Computed values

amorphous In-Zn-O with In:Zn = 1:1, O vacancy (charge +1; the missing O was bonded to 2 In and 1 Zn; nearest metals In at 1.9 Å, In at 2.0 Å, Zn at 2.1 Å, Zn at 3.4 Å and Zn at 3.4 Å)
functional: LAK on r²SCAN geometries
remark: not checked against measurements; a learned potential made the glass; it may ionize in a larger cell; this form is never the stable one in HSE06
RMS field spread σB of the whole In, Ga and H EPR hyperfine pattern about its center of gravity: 316.0 mT
standard deviation of the complete electron paramagnetic resonance line shape from hyperfine coupling to all indium, gallium and hydrogen nuclei but the single largest contributor: 57.9 mT
spin delocalization (participation ratio, fraction of the ~160-atom cell): 0.057

aqueous cleavage of the Al-O bond of Al(OH)2(H2O)-OAl(OH)2(H2O) (a cluster model of Al2O3) by oxalic acid, 3 further explicit waters, etchant at 1 mol/L, a path on which the metal first binds the new group
functional: ωB97M-V/C-PCM//B3LYP-D4
remark: this method missed its lab check; the change with temperature is unreliable; the metal has fewer neighbors than in many solids, so may react far more easily than its film; the metal may hold too few waters; ωB97M-V's barriers on metals are below measured ones; forms with a further bridge, which can be much lower, were left out
base-10 logarithm of the per-bond Eyring rate in s⁻¹ at 80 °C and an etchant concentration of 1 mol L⁻¹: 0.0

reaction Mo(C2H4)(CO)3⁺(g) → Mo(C2H4)(CO)2(g) + CO⁺(g)
functional: ωB97M-V//ωB97X-D3(BJ)
remark: not checked against measurements; far from the other functionals
dissociation energy (T = 0 K): 8.71 eV

orthorhombic calcium monosilicide (space group Cmcm, no. 63), 0.2 at.% excess Si
functional: r²SCAN + transition-state theory with r²SCAN vibrations
remark: this method missed its lab check on diffusion in compounds; a lower path may exist; uses lower magnetic states in which it wasn't relaxed
local Arrhenius slope at 300 °C, as an activation energy, of the net-transport (not tracer) diffusivity of Si in the b direction: 0.98 eV
log₁₀ of the b-axis Si diffusivity for net mass transport (not the tracer diffusivity) in cm²/s at 100 °C: -19.1
log₁₀ of the b-axis Si diffusivity for net mass transport (not the tracer diffusivity) in cm²/s at 300 °C: -14.4
log₁₀ of the b-axis Si diffusivity for net mass transport (not the tracer diffusivity) in cm²/s at 400 °C: -13.2
D0 of Si for net transport (not tracer), ∥ b: 2e-06 cm²/s
activation volume of the non-tracer, net-transport diffusivity of Si in the [010] direction: 1.06 atomic volumes

gas-phase dissociative electron attachment e⁻ + Hf(MeCp)2 → Hf(MeCp) + MeCp⁻
functional: PBE0-D3(BJ)//ωB97X-D3(BJ)
remark: not checked against measurements; a ground state's spin is unsure
reaction threshold energy from thermochemistry at 0 K: 3.01 eV

amorphous Ga-Zn-O with Ga:Zn = 1:1, Ga atom (bonded to 4 O; 3.05 Å from the defect) at an O vacancy holding two H (charge 0; as two H on metals; the missing O was bonded to 2 Ga and 2 Zn; nearest metals Ga at 1.9 Å, Zn at 2.3 Å, Zn at 2.7 Å, Zn at 3.0 Å and Ga at 3.0 Å)
functional: HSE06 on r²SCAN geometries
remark: such values missed their lab check; a learned potential made the glass
⁷¹Ga quadrupolar coupling constant C_Q: -26.8 MHz

nitrogen substituting for oxygen in amorphous indium gallium zinc oxide (In:Ga:Zn = 1:3:2), Fermi level at the conduction band minimum, against ½N2 and ½O2
functional: DFT-HSE06
remark: a learned potential made the glass; not checked against measurements, and a related check on crystals missed
standard deviation of the formation energy over sites, charge state +1: 0.36 eV
standard deviation of the formation energy over sites, charge state -1: 0.28 eV

dehydrated amorphous SiO2 with strained, exposed Si sites and 1.4 free OH/nm², C atom (bonded to 3 H and N; one of 6 alike) of intact adsorbed HfCp(NMe2)3, coverage 0.69 per nm²
functional: r²SCAN+rVV10
remark: one small patch, and a learned potential made the glass; the surface is metastable, as it has a lower form; partly dissociated, with a bond stretched by over 18%
r(C-H): 1.09 Å
r(C-N): 1.48 Å
vertical offset Δz from the highest non-H atom of the pre-adsorption surface: 0.7 Å

cubic elemental tantalum (space group Im-3m, no. 229), substitutional P solute on the Ta site at a coherent (112) twin boundary, after sliding sideways from the ideal structure
functional: RPBE on r²SCAN geometries
remark: not checked against measurements; the reference site may not be converged
ΔE_seg (site adjacent to the fault plane, nearest position, negative = segregation favored): -0.263 eV
segregation energy at the lowest-energy site near the fault (negative = bound): -0.402 eV

amorphous multicomponent oxide with In, Ga and Zn cations in a mole ratio of 10:1:1, In atom (bonded to 7 O at 2.07 to 2.57 Å), defect-free, quenched sample 1
functional: HSE06 on r²SCAN geometries
remark: such values missed their lab check, which had only other elements; a learned potential made the glass
¹¹⁵In NQCC (C_Q): -381 MHz

amorphous InGaZnO4, defect-free
functional: HSE06 ΔSCF on r²SCAN geometries
remark: such values missed their lab check; a learned potential made the glass
change in the mean binding-energy difference O 1s less Ga 2p (relative to crystalline β-Ga2O3, mean over 8 quenched samples): -0.25 eV
change in the mean binding-energy difference O 1s less Ga 2p (relative to crystalline β-Ga2O3, lowest of 8 quenched samples): -0.46 eV
change in the mean binding-energy difference O 1s less Ga 2p (relative to crystalline β-Ga2O3, highest of 8 quenched samples): -0.16 eV
1 × standard deviation of the change in the average binding-energy difference, O 1s minus Ga 2p, over 8 melt-quenched models: 0.09 eV
change in the mean binding-energy difference O 1s less In 3d (relative to crystalline In2O3, mean over 8 quenched samples): 0.11 eV
change in the mean binding-energy difference O 1s less In 3d (relative to crystalline In2O3, lowest of 8 quenched samples): -0.02 eV

a vacancy of O at the 180° domain wall on (010) in polar orthorhombic (Pca21) Hf0.5Zr0.5O2, with the tetragonal pattern reversed and the polar layers in register, which is locally Pbca, cations ordered in planes that alternate along c, at +1% biaxial strain across the polar axis, charge +2, defect at (0.25, 0.75, 0.25) of the non-polar parent's cell, 3-fold O site, one defect per 53 Å² of wall, wall moving with oxygen crossing the cation plane
functional: r²SCAN+rVV10
remark: not checked against measurements; uncorrected for its images' field, which can attract the wall
migration barrier for the domain-wall step through the defect, easier direction: 0.943 eV
harder-direction activation barrier for a domain-wall step across the defect: 1.064 eV
overall DW propagation barrier across the defect site (easier direction): 1.111 eV
overall migration barrier of the domain wall past the defect in the harder direction: 1.111 eV